According to HSE06, a missing oxygen atom near the interface of o-Hf0.5Zr0.5O2(100) on a-SiO2 (3.3 Å into the amorphous SiO2 from interface 2, at a site bonded to 2 Si) (remark: one site in one model; a metastable level; this method missed its lab check; includes rebonding) has a vertical level above valence band of orthorhombic Hf0.5Zr0.5O2 (charge +2 to +1) of 5.04 eV, a relaxation energy after the vertical transition (charge +2 to +1) of 2.85 eV and a mass-weighted displacement ΔQ between the charge states (+2/+1) of 11.3 amu^½ Å.